{"compound": "sapphire (aluminum(III) oxide)", "system": "pair made of Zr replacing Al and Ca replacing Al, charge -1, spin 1/2, about C3 symmetry, nucleus: Ca with 6 O at 2.09 to 2.29 Å, part of the defect, 2.84 Å from the atom with the most spin", "method": "HSE06 hybrid DFT", "remark": "the isotropic part lacks core polarization", "principal ⁴³Ca hyperfine coupling smallest in magnitude [MHz]": -2.02, "intermediate-magnitude principal value of the ⁴³Ca hyperfine tensor [MHz]": -2.02, "largest principal ⁴³Ca hyperfine interaction constant by absolute value [MHz]": -4.08}